DFT results

| Compound | Space group | Method | Result |
|---|---|---|---|
| Sc2NiRh | Fm-3m | DFT (r2SCAN) | mean atoms-in-molecules (AIM) charge on Sc 1.53 e; mean atoms-in-molecules (AIM) charge on Ni -1.18 e; mean atoms-in-molecules (AIM) charge on Rh -1.89 e |
| KScS2 | R-3m | DFT (r2SCAN) | mean atoms-in-molecules (AIM) charge on K 0.80 e; mean atoms-in-molecules (AIM) charge on Sc 1.90 e; mean atoms-in-molecules (AIM) charge on S -1.35 e |
| VMn2Zn | P4/mmm | DFT (r2SCAN) | mean atoms-in-molecules (AIM) charge on V 0.52 e; mean atoms-in-molecules (AIM) charge on Mn -0.03 e; mean atoms-in-molecules (AIM) charge on Zn -0.46 e |
| Ga2SnCl8 | C2/m | r²SCAN+rVV10 | mean atoms-in-molecules (AIM) charge on Ga 1.65 e; mean atoms-in-molecules (AIM) charge on Sn 1.39 e; mean atoms-in-molecules (AIM) charge on Cl -0.59 e |
| Ag2ReCl7 | C2/c | r²SCAN+rVV10 | mean atoms-in-molecules (AIM) charge on Ag 0.69 e; mean atoms-in-molecules (AIM) charge on Re 1.88 e; mean atoms-in-molecules (AIM) charge on Cl -0.47 e |
| CaIrGaAl | Cmc21 | DFT (r2SCAN) | mean atoms-in-molecules (AIM) charge on Ca 1.39 e; mean atoms-in-molecules (AIM) charge on Ir -2.84 e; mean atoms-in-molecules (AIM) charge on Ga -0.02 e; mean atoms-in-molecules (AIM) charge on Al 1.47 e |
| C9H10ClCuNO3P | P-1 | r²SCAN+rVV10 | mean atoms-in-molecules (AIM) charge on N -1.40 e; mean atoms-in-molecules (AIM) charge on H 0.15 e; mean atoms-in-molecules (AIM) charge on Cu 0.63 e; mean atoms-in-molecules (AIM) charge on C 0.24 e; mean atoms-in-molecules (AIM) charge on P 1.37 e; mean atoms-in-molecules (AIM) charge on O -1.19 e |
| Mg3MnRh4 | Pmmm | DFT (r2SCAN) | mean atoms-in-molecules (AIM) charge on Mg 1.59 e; mean atoms-in-molecules (AIM) charge on Mn 0.77 e; mean atoms-in-molecules (AIM) charge on Rh -1.38 e |
| V3B3C | Cmcm | DFT (r2SCAN) | mean atoms-in-molecules (AIM) charge on V 1.36 e; mean atoms-in-molecules (AIM) charge on B -0.79 e; mean atoms-in-molecules (AIM) charge on C -1.70 e |
| La2PBr2 | P-3m1 | r²SCAN+rVV10 | mean atoms-in-molecules (AIM) charge on La 1.69 e; mean atoms-in-molecules (AIM) charge on P -1.89 e; mean atoms-in-molecules (AIM) charge on Br -0.74 e |
| Sc3CoAg | Fmmm | DFT (r2SCAN) | mean atoms-in-molecules (AIM) charge on Sc 1.36 e; mean atoms-in-molecules (AIM) charge on Co -2.41 e; mean atoms-in-molecules (AIM) charge on Ag -1.66 e |
| Pd5Cu4Ga | P4/mmm | DFT (r2SCAN) | mean atoms-in-molecules (AIM) charge on Pd -0.33 e; mean atoms-in-molecules (AIM) charge on Cu 0.24 e; mean atoms-in-molecules (AIM) charge on Ga 0.69 e |
| RhTe6I3 | R-3c | r²SCAN+rVV10 | mean atoms-in-molecules (AIM) charge on Rh -0.12 e; mean atoms-in-molecules (AIM) charge on Te 0.19 e; mean atoms-in-molecules (AIM) charge on I -0.33 e |
| Hf4In5Ga2 | P2/m | DFT (r2SCAN) | mean atoms-in-molecules (AIM) charge on Hf 1.07 e; mean atoms-in-molecules (AIM) charge on In -0.51 e; mean atoms-in-molecules (AIM) charge on Ga -0.87 e |
| La2Pd2Zn3 | C2/m | DFT (r2SCAN) | mean atoms-in-molecules (AIM) charge on La 1.35 e; mean atoms-in-molecules (AIM) charge on Pd -1.08 e; mean atoms-in-molecules (AIM) charge on Zn -0.18 e |
| U2ScB6C3 | P6/mmm | DFT (r2SCAN) | mean atoms-in-molecules (AIM) charge on U 1.90 e; mean atoms-in-molecules (AIM) charge on Sc 1.59 e; mean atoms-in-molecules (AIM) charge on B 0.28 e; mean atoms-in-molecules (AIM) charge on C -2.35 e |
| TaV3C | Pnma | DFT (r2SCAN) | mean atoms-in-molecules (AIM) charge on Ta 0.47 e; mean atoms-in-molecules (AIM) charge on V 0.48 e; mean atoms-in-molecules (AIM) charge on C -1.90 e |
| AgSeO4 | Pnma | DFT (r2SCAN) | mean atoms-in-molecules (AIM) charge on Ag 1.18 e; mean atoms-in-molecules (AIM) charge on Se 2.93 e; mean atoms-in-molecules (AIM) charge on O -1.03 e |
| La5Ru2Ag | I4/mcm | DFT (r2SCAN) | mean atoms-in-molecules (AIM) charge on La 1.00 e; mean atoms-in-molecules (AIM) charge on Ru -1.73 e; mean atoms-in-molecules (AIM) charge on Ag -1.53 e |
| LaPd4Ga8 | I4/mmm | DFT (r2SCAN) | mean atoms-in-molecules (AIM) charge on La 1.47 e; mean atoms-in-molecules (AIM) charge on Pd -0.68 e; mean atoms-in-molecules (AIM) charge on Ga 0.16 e |
| Ce5Si3 | P63/mcm | DFT (r2SCAN) | mean atoms-in-molecules (AIM) charge on Ce 1.11 e; mean atoms-in-molecules (AIM) charge on Si -1.85 e |
| Cs2RhAgH6 | P-3m1 | DFT (r2SCAN) | mean atoms-in-molecules (AIM) charge on Cs 0.81 e; mean atoms-in-molecules (AIM) charge on Rh 0.16 e; mean atoms-in-molecules (AIM) charge on Ag 0.23 e; mean atoms-in-molecules (AIM) charge on H -0.33 e |
| Y3Ge3Si2 | P-62m | DFT (r2SCAN) | mean atoms-in-molecules (AIM) charge on Y 1.61 e; mean atoms-in-molecules (AIM) charge on Ge -0.97 e; mean atoms-in-molecules (AIM) charge on Si -0.96 e |
| Y8CoZn2 | C2/m | DFT (r2SCAN) | mean atoms-in-molecules (AIM) charge on Y 1.03 e; mean atoms-in-molecules (AIM) charge on Co -3.12 e; mean atoms-in-molecules (AIM) charge on Zn -2.54 e |
| Li7CuSi2 | Pnma | DFT (r2SCAN) | mean atoms-in-molecules (AIM) charge on Li 0.84 e; mean atoms-in-molecules (AIM) charge on Cu -1.07 e; mean atoms-in-molecules (AIM) charge on Si -2.42 e |
| La2S3 | I-42d | r²SCAN+rVV10 | mean atoms-in-molecules (AIM) charge on La 1.90 e; mean atoms-in-molecules (AIM) charge on S -1.27 e |
| Cs13Nb2In6As10 | P-1 | r²SCAN+rVV10 | mean atoms-in-molecules (AIM) charge on Cs 0.71 e; mean atoms-in-molecules (AIM) charge on Nb 1.24 e; mean atoms-in-molecules (AIM) charge on In 0.15 e; mean atoms-in-molecules (AIM) charge on As -1.26 e |
| LiSr2CoN2 | P42/mnm | DFT (r2SCAN) | mean atoms-in-molecules (AIM) charge on Li 0.86 e; mean atoms-in-molecules (AIM) charge on Sr 1.39 e; mean atoms-in-molecules (AIM) charge on Co -0.01 e; mean atoms-in-molecules (AIM) charge on N -1.82 e |
| Ca2Zn(BO3)2 | C2/m | DFT (r2SCAN) | mean atoms-in-molecules (AIM) charge on Ca 1.63 e; mean atoms-in-molecules (AIM) charge on Zn 1.41 e; mean atoms-in-molecules (AIM) charge on B 2.39 e; mean atoms-in-molecules (AIM) charge on O -1.58 e |
| HfPd6Pt | P4/mmm | DFT (r2SCAN) | mean atoms-in-molecules (AIM) charge on Hf 1.87 e; mean atoms-in-molecules (AIM) charge on Pd -0.26 e; mean atoms-in-molecules (AIM) charge on Pt -0.30 e |
| Mn2Pt9Sn | P4/mmm | DFT (r2SCAN) | mean atoms-in-molecules (AIM) charge on Mn 1.13 e; mean atoms-in-molecules (AIM) charge on Pt -0.39 e; mean atoms-in-molecules (AIM) charge on Sn 1.24 e |
| Sc3ZnC4 | Immm | DFT (r2SCAN) | mean atoms-in-molecules (AIM) charge on Sc 1.64 e; mean atoms-in-molecules (AIM) charge on Zn 0.19 e; mean atoms-in-molecules (AIM) charge on C -1.28 e |